Calculated properties

Task: estimate the r2SCAN+rVV10 result for CuScTe$_2$ (#10).
Answer: R(450 nm) 41 %, R(550 nm) 37 %, R(633 nm) 39 % and R(650 nm) 40 %

Q: What does r2SCAN give for ZrNi$_6$In (#123)?
A: The R(450 nm) is 51 %, the R(550 nm) is 61 %, the R(633 nm) is 70 % and the R(650 nm) is 70 %.

Q: What does r2SCAN give for Ca$_2$Ru$_2$C$_3$ (#14)?
A: The R(450 nm) is 44 %, the R(550 nm) is 44 %, the R(633 nm) is 48 % and the R(650 nm) is 48 %.

Task: estimate the r2SCAN result for La$_2$Rh$_5$As$_2$ (#123).
Answer: R(450 nm) 45 %, R(550 nm) 52 %, R(633 nm) 57 % and R(650 nm) 58 %

Task: estimate the r2SCAN result for SrAgGa (#187).
Answer: R(450 nm) 62 %, R(550 nm) 61 %, R(633 nm) 66 % and R(650 nm) 69 %

Q: What does r2SCAN give for TiNb$_4$Mo (#164)?
A: The R(450 nm) is 56 %, the R(550 nm) is 56 %, the R(633 nm) is 57 % and the R(650 nm) is 58 %.

Q: What does r2SCAN give for La$_2$Rh$_3$CuSi$_4$ (#115)?
A: The R(450 nm) is 38 %, the R(550 nm) is 46 %, the R(633 nm) is 55 % and the R(650 nm) is 55 %.

Q: What does r2SCAN give for ZrAg2Zn9 (R-3m)?
A: The R(450 nm) is 58 %, the R(550 nm) is 54 %, the R(633 nm) is 58 % and the R(650 nm) is 58 %.

Task: estimate the r2SCAN result for Ca$_2$Pt$_2$ZnSn$_3$ (#8).
Answer: R(450 nm) 52 %, R(550 nm) 49 %, R(633 nm) 52 % and R(650 nm) 52 %

Q: What does r2SCAN give for Ca2Au15Bi2 (R-3m)?
A: The R(450 nm) is 54 %, the R(550 nm) is 63 %, the R(633 nm) is 68 % and the R(650 nm) is 69 %.

Task: estimate the r2SCAN result for CrAl$_3$ (#139).
Answer: R(450 nm) 57 %, R(550 nm) 55 %, R(633 nm) 57 % and R(650 nm) 57 %

Task: estimate the r2SCAN result for AlCr$_2$Se$_4$ (#227).
Answer: R(450 nm) 22 %, R(550 nm) 28 %, R(633 nm) 25 % and R(650 nm) 25 %

Task: estimate the r2SCAN+rVV10 result for AuSb$_5$ (#12).
Answer: R(450 nm) 84 %, R(550 nm) 86 %, R(633 nm) 86 % and R(650 nm) 87 %

Q: What does r2SCAN+rVV10 give for IrBi4 (R-3m, rhombohedral)?
A: The R(450 nm) is 48 %, the R(550 nm) is 50 %, the R(633 nm) is 50 % and the R(650 nm) is 49 %.

Task: estimate the r2SCAN result for La$_2$Ir$_2$AsPO$_2$ (#99).
Answer: R(450 nm) 35 %, R(550 nm) 34 %, R(633 nm) 30 % and R(650 nm) 30 %

Q: What does r2SCAN give for Sc$_2$Ni$_3$Si (#194)?
A: The R(450 nm) is 53 %, the R(550 nm) is 55 %, the R(633 nm) is 55 % and the R(650 nm) is 57 %.

Q: What does r2SCAN give for SrMgAu (#129)?
A: The R(450 nm) is 68 %, the R(550 nm) is 67 %, the R(633 nm) is 69 % and the R(650 nm) is 68 %.

Q: What does r2SCAN give for UCo$_4$Sn (#216)?
A: The R(450 nm) is 54 %, the R(550 nm) is 56 %, the R(633 nm) is 62 % and the R(650 nm) is 63 %.

Task: estimate the r2SCAN result for Mg$_6$GaSi (#38).
Answer: R(450 nm) 77 %, R(550 nm) 72 %, R(633 nm) 68 % and R(650 nm) 69 %

Q: What does r2SCAN give for ZrV2Mo (Immm)?
A: The R(450 nm) is 55 %, the R(550 nm) is 54 %, the R(633 nm) is 59 % and the R(650 nm) is 59 %.

Task: estimate the r2SCAN result for Pt2Sn3 (P63/mmc).
Answer: R(450 nm) 64 %, R(550 nm) 58 %, R(633 nm) 57 % and R(650 nm) 58 %

Q: What does r2SCAN give for Ti$_2$SnP (#160)?
A: The R(450 nm) is 46 %, the R(550 nm) is 49 %, the R(633 nm) is 51 % and the R(650 nm) is 51 %.

Q: What does r2SCAN+rVV10 give for TaPdSe$_5$ (#63)?
A: The R(450 nm) is 42 %, the R(550 nm) is 47 %, the R(633 nm) is 49 % and the R(650 nm) is 50 %.

Q: What does r2SCAN give for ScAlB$_3$ (#63)?
A: The R(450 nm) is 40 %, the R(550 nm) is 40 %, the R(633 nm) is 44 % and the R(650 nm) is 44 %.